Simulation summary

compound; symmetry; method; calculated band gap [eV]
Ag6 Ge4 P12 S1 Si6; I4̄3m, cubic; HSE; 1.45
Zn₃HfTaN₅ (zinc hafnium tantalum nitride); P2₁, monoclinic; r²SCAN; 2.84
As2 Be3 Ge1 Te2; P4̄m2, tetragonal; r²SCAN; 0.87
ordered In₀.₂Al₀.₈As; I4̄m2, tetragonal; HSE; 1.99